DFT results

With MACE-MPA-0+D3(BJ) (machine-learned potential), we obtain for InAl3As2Sb2(11-20) surface [No. 160] (slab thickness = 10.6 Å) a surface formation energy of 0.71 J m⁻². Calculations on sulfur-site iodine (I_S) (site 5 of 10) in W4MoS10 [No. 160] (1 out of 30) with HSE06+D3(BJ) (remark: doubtful: it includes the strain energy of another functional's geometry) yield a substitutional energy of 2.25 eV. Calculations on oxygen-site fluorine (F_O) (next to 2 Ir and 1 Ru) in RuIrO4 [No. 65] (1 out of 16) with DFT-r2SCAN yield a substitutional energy of -0.16 eV. Calculations on neutral antisite copper on the aluminum sublattice (Cu_Al) (8-fold site) in SrCu2Al3 [No. 63] (simulation box of 24 atoms) with DFT-r2SCAN yield an electronic density of states near the Fermi level (within about 0.4 eV) of 0.305 states/eV per atom. Calculations on the neutral tellurium vacancy (V_Te) (site 1 of 5) in TiMo3Se3Te5 [No. 1] (pure-element reservoirs, 24-atom supercell) with PET-OMAD-S (machine-learned potential) (remark: doubtful: it includes the strain energy of another functional's geometry) yield a defect formation enthalpy ΔHf of 2.85 eV. Calculations on a neutral Te vacancy (next to 3 Cd and 3 Pb) in Pb2CdTe3 [P-3m1] (24-atom cell, from the pure elements) with PET-OMat-S (machine-learned potential) yield a defect formation enthalpy ΔHf of 1.49 eV. With DFT-HSE06, we obtain for AlVO4 (aluminum vanadate) [No. 13] a calculated width of the largest electronic gap close to EF of 2.918 eV and a calculated E_LUMO − E_HOMO of 2.918 eV. Calculations on Hf3Zr2ScCoBi2 [No. 40] with DFT-HSE06 yield a ΔHf of -0.33 eV per atom. With TM, we obtain for the (110) surface of Sr2RuH6 [Fm-3m] (5.3 Å film) a CBM depth below vacuum of 1.69 eV. Calculations on Pb substituting for In (10-fold site) in RhIn5 [I4/mcm] (1 in 20) with r2SCAN+rVV10 yield a substitutional energy of 0.58 eV. Calculations on ScAsTe(010) surface [No. 62] (slab thickness = 7.8 Å) with r2SCAN+SOC (remark: doubtful: it includes the strain energy of another functional's geometry) yield a surface formation energy of 0.86 J m⁻². With DFT-r2SCAN, we obtain for Nb2VCN2 [P3m1] an electronic density of states near the Fermi level (within about 0.4 eV) of 0.416 states/eV per atom.